Calculated properties

| formula | space group | functional | remark | formation energy [eV/atom] | experimental value |
|---|---|---|---|---|---|
| ordered ZnSe<sub>0.5</sub>Te<sub>0.5</sub> | P-4m2 | GGA-PBE | doubtful: it includes the strain energy of another functional's geometry | -0.56 | - |
| CuZnO<sub>2</sub> | Pmma | DFT-LDA | - | -0.86 | - |
| WV<sub>3</sub>O<sub>8</sub> | C2/m | r²SCAN | - | -2.59 | - |
| AuBiF<sub>4</sub> | Cmmm | GGA-PBEsol | - | -1.50 | - |
| lead zirconium oxide | P4mm | DFT-LDA | - | -2.76 | - |
| AsPN<sub>2</sub>F<sub>4</sub> | Cm | PET-MAD-S 1.6+D3(BJ) (machine-learned potential) | - | -1.52 | - |
| Nb<sub>3</sub>Co<sub>3</sub>SnGeSi<sub>2</sub> | Pm | DFT-LDA | doubtful: it includes the strain energy of another functional's geometry | -0.34 | - |
| corundum-type titanium sesquioxide | - | GGA-PBEsol | doubtful: it includes the strain energy of another functional's geometry | -3.02 | formation enthalpy -1520.8 kJ/mol (s-A (low-temperature), 298 K) |